First-principles data

Crystal & Symmetry & observed & Functional & Result \\
\hline
La2O2Te & I4/mmm & - & HSE06 & calculated minimum direct band gap 3.06 eV \\
CuFe$_2$InTe$_4$ & I$\bar{4}$2m, No. 121 & - & HSE06 & calculated minimum direct band gap 1.81 eV \\
orthorhombic NaBF$_4$ & - & density 2.47 g/cm³ (orthorhombic, 293 K) & HSE06 & calculated minimum direct band gap 10.47 eV; ρ 2.47 g/cm³; energy above the convex hull of competing phases -192 meV atom⁻¹ \\
BaSO$_3$ & P2$_1$/m, No. 11 & - & HSE06 & calculated minimum direct band gap 5.86 eV \\
Ca$_2$Mg$_2$TiSiO$_8$ & Pmn2$_1$, No. 31 & - & r2SCANh & calculated minimum direct band gap 6.18 eV; ρ 3.14 g/cm³; energy above the convex hull of competing phases 44 meV atom⁻¹ \\
LiFe$_5$O$_8$ & R3m, No. 160 & LiFe5O8 (inverse spinel, P4332): density 4.752 g/cm³ & HSE06 & calculated minimum direct band gap 3.02 eV; ρ 4.72 g/cm³ \\
LiSiBO$_4$ & I$\bar{4}$, No. 82 & - & HSE06 & calculated minimum direct band gap 9.04 eV \\
K3Na2Se4I & R-3m & - & r2SCAN+rVV10 & calculated minimum direct band gap 1.29 eV \\